[DFT-PBEsol] Bi2HfSb4Sr (P4/mmm, tetragonal), +1% biaxial strain parallel to (001): strain component in the direction normal to (001) = -1.590 %
[DFT-r2SCAN] Ag3Cu2NiSn2 (Pmm2), -0.75% biaxial strain in the (001) plane: strain component in the direction normal to (001) = 1.054 %
[DFT-PBEsol] Cu3NbTi (I4mm, tetragonal), +1% biaxial strain parallel to (001): strain component in the direction normal to (001) = -1.331 %
[DFT-PBEsol] V4Zn5 (I4/mmm), -0.8% biaxial strain in the (001) plane: strain component in the direction normal to (001) = 1.127 %
[DFT-PBEsol] TiHfCN (P4/mmm), -2% biaxial strain in the (001) plane: strain component in the direction normal to (001) = 0.776 %
[DFT-PBE] HgIn2Se4 (I-4), +1.5% biaxial strain in the (001) plane: strain component in the direction normal to (001) = -1.577 %
[DFT-r2SCAN] V5B2Si (I4/mcm), +1% biaxial strain in the (001) plane: strain component in the direction normal to (001) = -0.536 %
[DFT-PBE] CeIn5Rh (P4/mmm, tetragonal), -1.2% biaxial strain parallel to (001): strain component in the direction normal to (001) = 0.964 %
[DFT-r2SCAN] InSnTe2 (P4/mmm, tetragonal), +1% biaxial strain parallel to (001): strain component in the direction normal to (001) = -0.361 %
[DFT-PBE] Ba2O6SnTi (P4mm, tetragonal), +0.5% biaxial strain parallel to (001): strain component in the direction normal to (001) = -0.444 %
[DFT-PBE] BaHf2O6Sr (P4/mmm, tetragonal), -0.8% biaxial strain parallel to (001): strain component in the direction normal to (001) = 0.377 %
[DFT-PBE] SnSi3 (P-4m2), -1.5% biaxial strain in the (001) plane: strain component in the direction normal to (001) = 1.172 %